First-principles data

cubic indium phosphide [F-43m], N(P)-Va(P), charge 0, spin 1/2, about C1 symmetry by r²SCAN on HSE06 geometries (remark: this charge is never the stable one) → total indium spin population 0.57 electrons, total nitrogen spin population 0.09 electrons, total phosphorus spin population 0.34 electrons
bixbyite indium(III) oxide, point defect Ir(In), charge +1, spin 1/2, on the In site with 6 O at a mean 2.18 Å, about Ci symmetry by DD-PBE0 on HSE06 geometries → total indium spin population 0.02 electrons, total iridium spin population 0.73 electrons, total oxygen spin population 0.24 electrons